Simulation summary

According to BLYP, orthorhombic LaAgZnAl$_{2}$ (space group Imm2) (remark: doubtful: it includes the strain energy of another functional's geometry) has a formation energy of -0.4 eV per atom.
According to TM, trigonal Pt$_{2}$Fe$_{7}$ (space group P-31m) has a formation energy of 0.0 eV per atom.
At the GGA-PBEsol level, trigonal Zr$_{4}$Ge$_{2}$CN (space group P-3m1) shows a formation energy of -1.1 eV per atom.
According to r²SCAN, monoclinic Ba$_{2}$YTaO$_{6}$ (space group C2/m) has a formation energy of -3.5 eV per atom.
At the MACE-MPA-0 (machine-learned potential) level, PbSn4S5 (space group R-3m) shows a formation energy of -0.4 eV per atom.
According to BEEF-vdW, stannite Cu$_{2}$HgGeTe$_{4}$ (space group I-42m) has a formation energy of -0.1 eV per atom.
According to PET-MAD-S 1.6 (machine-learned potential), Zn4Se2STe (space group Cm) has a formation energy of -0.8 eV per atom.
According to GGA-PBEsol, tetragonal CaCu$_{2}$GaGe (space group I4mm) has a formation energy of -0.4 eV per atom.
At the r²SCAN level, tetragonal MgLaPdSi$_{2}$ (space group I-4m2) shows a formation energy of -0.8 eV per atom.
At the GGA-PBEsol level, tetragonal Ca$_{6}$AgAuAl$_{4}$ (space group I4/mmm) shows a formation energy of -0.3 eV per atom.
At the optB88-vdW level, tetragonal ZrTaRu$_{2}$ (space group P4/mmm) shows a formation energy of -0.5 eV per atom.
According to MS-PBEl, BaZnAl3 (space group I4mm) has a formation energy of -0.3 eV per atom.